Formula  System  Functional  Remark  Decadic logarithm of the uptake rate ratio r(Mo(110))/r(Si3N4) at 250 °C  Decadic logarithm of the uptake rate ratio r(Mo(110))/r(Si3N4) at 400 °C
bare Mo(110) versus amorphous Si3N4 with 4.3 NH2 and 4.3 NH per nm²  initial uptake of MoO2Cl2 after the inhibitor acetylacetone (enol) (100 Pa; a layer with a one-molecule gap in each cell wherever it stays), precursor at 10 Pa  transition-state theory on optB88-vdW//r2SCAN+rVV10 (no better than guessing on published processes)  r2SCAN+rVV10 missed its lab check on sticking probabilities; first steps on ideal surfaces, not a film's selectivity; one patch of a glass that a learned potential made; the slab has a lower form; this approach missed its lab check on selectivity; uptake on Mo(110) may be too high  6.5  6.2